First-principles data

compound & system & functional & remark & TS O···C distance (bond cleavage) [angstrom] & ν_imag of the transition state (magnitude, slab frozen) [1/cm] & net Bader charge of the adsorbate at the transition state [e] & zero-point energy correction to the forward activation energy [eV] \\
\hline
surface reaction HCOOH_ads → CHOH_ads + O_ads on Mo(110) with 1.7 × 10¹⁴ cm⁻² of preadsorbed C₆H₆ & surface cell area 1.75 nm² & rev-vdW-DF2 & the barrier may be too high, as the path starts above the reactants' lowest state & 1.76 & 285 & -1.09 & -0.05 \\